Simulation summary

crystal & symmetry & case & theory & net moment [μB/atom] \\
\hline
NaCoF6 & R-3 & on the lattice of NaIrF6 & HSE06 hybrid DFT & 0.2 \\